PBEsol run on YAuAgIn, film, in (110) orientation,, approx. thickness 10 Å, Cd instead of the outermost Ag finished: D(E) averaged from about 0.2 eV below to about 0.2 eV above EF = 0.540 states/eV per atom
PBEsol run on Zr3CoNi2Al3, film, in (10-10) orientation,, ~12 Å thick, indexed on the ordered crystal's axes, outermost Ni replaced by Fe finished: D(E) averaged from about 0.2 eV below to about 0.2 eV above EF = 0.969 states/eV per atom, spin polarization P close to the Fermi level = -2.89 %, largest single-site spin moment (m_max) = 0.281 μB
PBEsol run on TiNb2Ru3 in P4/mmm, no. 123, (110) facet, 6.4 Å slab finished: D(E) averaged from about 0.2 eV below to about 0.2 eV above EF = 0.911 states/eV per atom
WC run on Y3Au2Ag3 in P-62m, no. 189, (10-10) facet, 12.8 Å slab finished: D(E) averaged from about 0.2 eV below to about 0.2 eV above EF = 0.812 states/eV per atom
HSE06 run on FeCu8 in I4/mmm, (100) surface, 7.6 Å film (remark: not the ground state) finished: D(E) averaged from about 0.2 eV below to about 0.2 eV above EF = 0.343 states/eV per atom, largest single-site spin moment (m_max) = 3.471 μB
r2SCAN run on MgYPdAg in F-43m, no. 216, (110) facet, 7.2 Å slab (remark: doubtful) finished: D(E) averaged from about 0.2 eV below to about 0.2 eV above EF = 0.622 states/eV per atom
HSE06 run on Pd7ZnSb2As2 in I4/mmm, no. 139, (001) facet, 14.9 Å slab (remark: doubtful) finished: D(E) averaged from about 0.2 eV below to about 0.2 eV above EF = 0.377 states/eV per atom
PBEsol run on Sc3Ru3BP2 in P-62m, no. 189, (10-10) facet, 16.9 Å slab finished: D(E) averaged from about 0.2 eV below to about 0.2 eV above EF = 0.386 states/eV per atom
r2SCAN run on Ca2Pd2Bi in C2/c, no. 15 finished: D(E) averaged from about 0.2 eV below to about 0.2 eV above EF = 0.414 states/eV per atom
r2SCAN+SOC run on RuIr3 in P4/mmm, no. 123, (110) facet, 3.8 Å slab finished: D(E) averaged from about 0.2 eV below to about 0.2 eV above EF = 1.645 states/eV per atom
PBEsol run on Ge3Se4 in C2/m, (010) surface, 3.7 Å film (remark: doubtful) finished: D(E) averaged from about 0.2 eV below to about 0.2 eV above EF = 0.341 states/eV per atom
HSE06 run on YPd2Sn, (110) film, about 7 Å thick, with Ni for the outermost Pd finished: D(E) averaged from about 0.2 eV below to about 0.2 eV above EF = 0.338 states/eV per atom